Na2CdPuS4 (P2/m) was studied in r²SCAN, where its electron effective mass along the a axis equals 4.7 m_e and its effective mass of electrons along the crystallographic b axis equals 10 m_e.